Calculated properties

With ωB97M-V/SMD//B3LYP-D4, we obtain for the aqueous reaction HOCl + SiH2(OH)(PH2) → HCl + SiH2(OH)(OPH2) (undissociated molecules at 1 mol/L in pure water, no explicit solvent) (remark: checked against only a few measurements) a Gibbs free energy of reaction at 25 °C of -314.1 kJ mol⁻¹ and an electronic reaction energy ΔE of -318.5 kJ mol⁻¹.
Calculations on Sb substituting for Pd in amorphous Pd80Si20 (mean value over the sites sampled) with PBEsol on r²SCAN geometries (remark: not checked against measurements; a learned potential made the glass; some hops differ from the host atom's; sites were chosen for an easy hop of the host's atom) yield an energy gained on bringing a Pd vacancy from far away to a neighbouring site of 0.26 eV.
Calculations on the complex formed by substitutional Au and the Li interstitial in Si (charge 0, spin 1, about C3v symmetry, nucleus: Si with 3 Si at 2.33 Å and 1 Au at 2.36 Å, 2.36 Å from the atom with the most spin) with PBEsol on HSE06 geometries (remark: the ground state is unsure) yield a spin density integrated over the atom's Voronoi cell of 0.031 electrons.
With ωB97M-V//r²SCAN+rVV10, we obtain for the ligand transfer F* + Ga(CH3)3 → CH3* + GaF(CH3)2, which hands CH3 to a top Hf atom (originally bonded to 6 F) on amorphous form of HfF4 (in-plane supercell area: 1.39 nm2) (remark: r2SCAN+rVV10 missed its lab check on barriers; a higher saddle may lie on the way; a more strongly bound state lies off this path; one site of one small amorphous model) an overall barrier including desorption (largest rise from any state to a later one) of 1.91 eV.